DFT results

crystal; symmetry; theory; volume after relaxation with a machine-learning potential only [Å³/atom]; formation energy (MLIP relaxation, no DFT) [eV/atom]; MLIP E_hull (MLIP-relaxed structure) [meV per atom]
Ni₅Na₆As₆; C222, #21; the learned potential PET-OMATPES, at its own relaxed structure and not DFT's; 18.81; -0.422; 30
Sc₃Fe₂Li₄S₉; P3m1, #156; a learned potential, which relaxed it where DFT didn't; 18.07; -1.576; 49
CsSnI3; C2/m; a learned potential, which relaxed it where DFT didn't; 45.82; -1.014; 56
GdLa₂O₄Cl; P4/mmm, #123; a learned potential, which relaxed it where DFT didn't; 18.08; -3.556; 139
Zr₃H₂; P-3m1, #164; a learned potential, which relaxed it where DFT didn't; 14.99; -0.278; 91
Nb₂RuCsTe₆; P-1, #2; the learned potential PET-MAD, at its own relaxed structure and not DFT's; 36.30; -0.595; 70
MnSrO₂; C2/c, #15; the learned potential PET-OMATPES, at its own relaxed structure and not DFT's; 14.75; -2.382; 112
PdZrSiTe; P4/nmm, #129; the learned potential PET-MAD, at its own relaxed structure and not DFT's; 19.26; -0.600; 331
Co₂NbLuAs₂; Pmn2₁, #31; a learned potential, which relaxed it where DFT didn't; 14.79; -0.769; 92
ZrI₂Br; C2/m, #12; the learned potential PET-MAD, at its own relaxed structure and not DFT's; 36.06; -1.246; 36
NbTiO₃; P3m1, #156; a learned potential, which relaxed it where DFT didn't; 11.29; -2.554; 327
Ni₈K₃As₆; C2/m, #12; the learned potential PET-OMATPES, at its own relaxed structure and not DFT's; 18.49; -0.394; 23